Computed values

According to LAK, the neutral point defect V(Si) (site 2 of 4) in tetragonal ordered Sn0.0625Si0.4375Ge0.5 (space group P-42m) (periodic cell with 32 atoms) has a calculated HOMO-LUMO gap of 0.000 eV.
According to HSE06 hybrid DFT, orthorhombic Ga4Y (space group Imma) (remark: doubtful) has a DOS within ~0.2 eV of E_F of 0.268 states/eV per atom.
At the r2SCAN meta-GGA level, orthorhombic CaO3Ru (space group Pnma) shows an E_f of -2.08 eV per atom.
At the PET-MAD-S 1.6 (machine-learned potential) level, monoclinic Al3Ba2GaSe8 (space group Pm) shows a VRH shear modulus G of 18.04 GPa, an E_Hill of 45.15 GPa, a highest zone-center phonon frequency of the computed cell of 439.2 cm^-1, a mixing energy relative to BaGa2Se4 and BaAl2Se4 in the Cccm structure of 0.660 meV/atom, a Poisson's ratio from the Hill-averaged bulk and shear moduli of 0.251 and a speed of sound (longitudinal, polycrystalline) of 3.558 km/s.
At the r2SCAN meta-GGA level, the (11-20) surface of Ag2Cu5 (space group R-3m) (4.0 Å film) (remark: doubtful) shows a DOS within ~0.2 eV of E_F of 0.257 states/eV per atom.
According to HSE06 hybrid DFT, a neutral H interstitial in SnGe6 (space group R-3m) (42-atom cell) has a DOS within ~0.4 eV of E_F of 0.081 states/eV per atom.
According to r2SCAN meta-GGA, Zn substituting for Al in Pt2CuAl (space group P4/mmm) (1 in 8) has a DOS within ~0.4 eV of E_F of 0.222 states/eV per atom.
According to DFT (PBEsol), CaGeO3 perovskite (space group Pnma) has a calculated largest eigenvalue gap in the neighborhood of the Fermi level of 2.345 eV and a calculated HOMO-LUMO gap of 2.345 eV.
According to r2SCAN meta-GGA, the point defect Fe(V) in A15 AuV3 (space group Pm-3n) (1/24 substitution) (remark: doubtful) has a DOS within ~0.4 eV of E_F of 1.037 states/eV per atom, a spin polarization around the Fermi energy of 8.05 %, a total magnetic moment per cell of 12.87 μ_B and a largest local spin magnetic moment μ_spin of 2.811 μ_B.
At the HSE12 level, the (010) surface of orthorhombic CoCrP (space group Pnma) (3.5 Å slab) shows a DOS within ~0.2 eV of E_F of 0.166 states/eV per atom, a spin polarization around the Fermi energy of 85.98 % and a largest local spin magnetic moment μ_spin of 3.416 μ_B.
According to HSE06 hybrid DFT, the (10-10) surface of trigonal AgInNi2 (space group P-3m1) (5.8 Å slab) has a calculated energy gap of 0.00 eV.
At the vdW-DF-cx level, BaLa3 (space group P4/mmm) (remark: doubtful: it includes the strain energy of another functional's geometry) shows an E_f of 0.08 eV per atom.
At the rVV10 level, the neutral point defect V(S) (site 2 of 2) in monoclinic Ga8S2Se5Te (space group Pm) (32-atom cell, μ_i = μ_i(pure element)) shows a formation energy E_f of 3.00 eV.
According to r2SCAN meta-GGA, orthorhombic AuCu2Ta3Zn6 (space group Cmmm) has a ρ of 11.87 g cm⁻³, a mean nearest-neighbour distance of 2.628 Å, a length of lattice vector a of 3.991 Å, a lattice parameter b of 12.00 Å, a unit-cell parameter c of 7.356 Å and a mean bond length at the Cu site for 12-fold coordination of 2.674 Å.
At the DFT-LDA level, wurtz-stannite Cu2MnSe4Si shows a largest local spin magnetic moment μ_spin of 4.320 μ_B.
At the r2SCAN meta-GGA level, the (101) surface of tetragonal Al5Ni2TaTi2 (space group P4/mbm) (3.6 Å slab) shows an E_vac − E_F of 4.06 eV.
At the HSE06 hybrid DFT level, the (110) surface of cubic AlMgNi2 (space group Fm-3m) (6.2 Å slab) shows a calculated energy gap of 0.00 eV.
According to r2SCAN meta-GGA, the (110) surface of tetragonal MnRu4V5 (space group P4/mmm) (8.3 Å slab) has a mean nearest-neighbour distance of 2.451 Å, a slab thickness between the outermost nuclei of 6.509 Å and a shortest interatomic contact of 2.262 Å.
At the r2SCAN+D3(BJ)-ATM level, the (010) surface of orthorhombic MoNb11 (space group Cmmm) (20.8 Å slab) shows an E_vac − E_F of 4.60 eV.
At the optPBE-vdW level, monoclinic HfSSeTe4Zr2 (space group Cm) shows a DOS within ~0.4 eV of E_F of 0.278 states/eV per atom and a mixing energy relative to HfZr2Se2Te4 and HfZr2S2Te4 in the Cm structure of 0.987 meV/atom.
According to DFT (PBEsol), a sheet of Mo3S5Te has a calculated largest eigenvalue gap in the neighborhood of the Fermi level of 1.677 eV and a calculated HOMO-LUMO gap of 1.677 eV.
At the DFT-LDA level, the point defect Pb(Al) (next to 6 Al and 6 Mn) in orthorhombic Al2Mn (space group Cmcm) (1/24 substitution) (remark: not the ground state; doubtful: it includes the strain energy of another functional's geometry) shows a ΔE_sub of 2.49 eV.
At the r2SCAN meta-GGA level, Sc4ZrTi3Co8 (space group Pm-3m) (remark: doubtful) shows a total magnetic moment per atom of 0.27 μB per atom.
At the SG4 level, the (10-10) surface of hexagonal Cu5In (space group P-62m) (11.9 Å slab) shows a calculated energy gap of 0.00 eV.